Q: What does B3LYP-D4/C-PCM give for the second transition state in the aqueous cleavage of the Ge-Ge bond of Ge(GeH3)F2-GeH3 (a cluster model of germanium) by HF (3 further explicit waters, etchant at 1 mol/L, direct path with no adduct; at this point: 2 H transfers)?
A: The interatomic distance r(Ge-Ge) for the bond to the departing group is 5.420 Å and the abs(ν_imag) is 538 cm-1.

Task: estimate the B3LYP-D4/C-PCM result for the transition state in the aqueous oxidation of the Ge-Ge bond of GeH2(GeH3)-GeH3 (a cluster model of germanium) by Cl2 (3 further explicit waters, etchant at 1 mol/L, one-step oxidation; at this point: 2 Ge-Cl bonds form, Ge-Ge breaks and Cl-Cl breaks).
Answer: interatomic distance r(Ge-Ge) for the bond to the departing group 2.644 Å, abs(ν_imag) 158 cm-1, forming Ge–Cl bond distance 2.707 Å and angle between the incoming and leaving groups at the reaction center 64 deg

Q: What does B3LYP-D4/C-PCM give for aqueous Ge(OH)3-GeH3 (before any attack on the bond shown by the dash)?
A: The interatomic distance r(Ge-Ge) for the bond to the departing group is 2.442 Å.

Task: estimate the B3LYP-D4/C-PCM result for the third intermediate in the aqueous cleavage of the Ge-Ge bond of Ge(OH)2-Ge on an edge of a ten-atom cage cut from germanium and capped with H, as on a (100) face (a cluster model of germanium) by HF (3 further explicit waters, etchant at 1 mol/L, associative path; at this point: with the bond broken and a new group on the center).
Answer: interatomic distance r(Ge-Ge) for the bond to the departing group 4.225 Å, interatomic distance between Ge and F in the new bond 1.782 Å and new bond–leaving group bond angle 149 deg

Task: estimate the B3LYP-D4/C-PCM result for the intermediate in the aqueous cleavage of the Ge-Ge bond of GeH2(GeH3)-GeH3 (a cluster model of germanium) by water (helped by H3PO4) (3 further explicit waters, etchant at 1 mol/L, direct path with no adduct; at this point: with the bond broken and a new group on the center).
Answer: interatomic distance r(Ge-Ge) for the bond to the departing group 4.316 Å, interatomic distance between Ge and O in the new bond 1.908 Å and new bond–leaving group bond angle 42 deg

Q: What does B3LYP-D4/C-PCM give for the second transition state in the aqueous cleavage of the Ge-Ge bond of GeH2(GeH3)-GeH3 (a cluster model of germanium) by water (helped by ethylenediamine) (3 further explicit waters, etchant at 1 mol/L, direct path with no adduct; at this point: H transfer)?
A: The interatomic distance r(Ge-Ge) for the bond to the departing group is 4.252 Å and the abs(ν_imag) is 1338 cm-1.

Task: estimate the B3LYP-D4/C-PCM result for the transition state in the aqueous cleavage of the Ge-Ge bond of GeH(GeH3)2-GeH3 (a cluster model of germanium) by HF2⁻ (3 further explicit waters, etchant at 1 mol/L, direct path with no adduct; at this point: Ge-F forms, Ge-Ge breaks and H transfer).
Answer: interatomic distance r(Ge-Ge) for the bond to the departing group 3.150 Å, abs(ν_imag) 50 cm-1, forming Ge–F bond distance 1.926 Å and angle between the incoming and leaving groups at the reaction center 178 deg

Task: estimate the B3LYP-D4/C-PCM result for the second intermediate in the aqueous cleavage of the Ge-Ge bond of Ge(OH)3-GeH3 (a cluster model of germanium) by HF (3 further explicit waters, etchant at 1 mol/L, associative path; at this point: with the bond broken and a new group on the center).
Answer: interatomic distance r(Ge-Ge) for the bond to the departing group 4.190 Å, interatomic distance between Ge and F in the new bond 1.759 Å and new bond–leaving group bond angle 152 deg

Q: What does B3LYP-D4/C-PCM give for the second transition state in the aqueous cleavage of the Ge-Ge bond of GeH(GeH3)(OH)-GeH3 (a cluster model of germanium) by F⁻ (3 further explicit waters, etchant at 1 mol/L, direct path with no adduct; at this point: H transfer)?
A: The interatomic distance r(Ge-Ge) for the bond to the departing group is 4.113 Å and the abs(ν_imag) is 1398 cm-1.

Q: What does B3LYP-D4/C-PCM give for the transition state in the aqueous cleavage of the Ge-Ge bond of Ge(GeH3)2F-GeH3 (a cluster model of germanium) by water (3 further explicit waters, in pure water, direct path with no adduct; at this point: Ge-O forms, Ge-Ge breaks and H transfer)?
A: The interatomic distance r(Ge-Ge) for the bond to the departing group is 3.643 Å, the abs(ν_imag) is 42 cm-1, the forming Ge–O bond distance is 1.924 Å and the angle between the incoming and leaving groups at the reaction center is 63 deg.

Q: What does B3LYP-D4/C-PCM give for the first intermediate in the aqueous cleavage of the Ge-Ge bond of Ge(OGeH3)3-GeH3 (a cluster model of germanium under its native oxide) by OH⁻ (3 further explicit waters, etchant at 1 mol/L, associative path; at this point: adduct)?
A: The interatomic distance r(Ge-Ge) for the bond to the departing group is 2.448 Å.

Task: estimate the B3LYP-D4/C-PCM result for the first transition state in the aqueous oxidation of the Ge-Ge bond of GeF3-GeH3 (a cluster model of germanium) by peracetic acid (3 further explicit waters, etchant at 1 mol/L, multistep oxidation; at this point: Ge-O forms, Ge-Ge breaks and H transfer).
Answer: interatomic distance r(Ge-Ge) for the bond to the departing group 2.471 Å and abs(ν_imag) 33 cm-1